Simulation summary

HSE06-D3(BJ)//r2SCAN+rVV10 predicts that the reaction O-H* + Ru(acac)2(CO)2 → O-Ru(acac)(CO)2* + Hacac (Ru(acac)2(CO)2 = bis(acetylacetonato)dicarbonylruthenium) at a full inhibitor layer of (dimethylamino)trimethylsilane (bound by SiMe3(NMe2) + H* → SiC3H9* + C2H7N; 2.8 per nm²) on a-SiO$_{2}$ with a surface OH coverage of 4.1 per nm² (supercell area of 1.45 nm²) (remark: not checked against measurements; from a constrained structure, not a true saddle; one patch of a glass that a learned potential made; the slab has a lower form) has an E$_{TS}$ − E(separated reactants) of 3.39 eV, a ΔE‡ (from the adsorbed state) of 4.28 eV and a shift of the transition-state energy by the inhibitor, inhibited less uninhibited surface, each at its best site of 3.79 eV. rev-vdW-DF2//r2SCAN+rVV10 predicts that the reaction [C5H7O2]* + Ru(EtCp)2 → EtCp* + [C5H7O2]Ru(EtCp) (Ru(EtCp)2 = bis(ethylcyclopentadienyl)ruthenium) at a full inhibitor layer of acetylacetone (enol) (bound by Hacac + NH2* → C5H7O2* + NH3; 3.4 per nm²), less one molecule per cell, on amorphous Si3N4 with 4.3 NH2 and 4.3 NH per nm² (1.16 nm² cell) (remark: not checked against measurements; from a constrained structure, not a true saddle; its edge-sharing tetrahedra may be unusually reactive; one patch of a glass that a learned potential made; the slab has a lower form) has an E$_{TS}$ − E(separated reactants) of 5.72 eV and a ΔE‡ (from the adsorbed state) of 6.48 eV.